Q: What does r²SCAN give for Ba2SrCdTe4 (Imma, No. 74) (Imma configuration, 46% heteroatomic pairs)?
A: The E<sub>form</sub> is -1.60 eV/atom.

Q: What does HSE06 give for V<sub>5</sub>Ru<sub>3</sub> (No. 123) (+2.25% biaxial strain in the (001) plane)?
A: The theoretical band-gap energy is 0.00 eV.

Q: What does LDA give for RuPtAgAl (No. 216)?
A: The V/N is 14.5 Å³ per atom.

Q: What does MACE-MPA-0 (machine-learned potential) give for ordered Mg<sub>0.6</sub>Hg<sub>0.4</sub>Se (No. 119) (remark: without LO-TO splitting)?
A: The highest-frequency Γ mode without LO–TO splitting is 290 cm^-1.

Q: What does HSE06 give for SrCuF<sub>4</sub> (No. 140)?
A: The magnetic moment per atom is 0.17 Bohr magnetons per atom.

Q: What does r²SCANh give for La<sub>4</sub>InGa<sub>3</sub>O<sub>12</sub> (No. 2)?
A: The theoretical band-gap energy is 4.98 eV.

Task: estimate the r²SCAN result for ScPt<sub>5</sub>Sb (No. 123) (at 1.5 GPa).
Answer: D(E) averaged from about 0.2 eV below to about 0.2 eV above E<sub>F</sub> 0.151 states/eV per atom

Q: What does GGA-PBEsol give for Zn<sub>9</sub>Se<sub>8</sub> (No. 225)?
A: The E<sub>form</sub> is -0.40 eV/atom.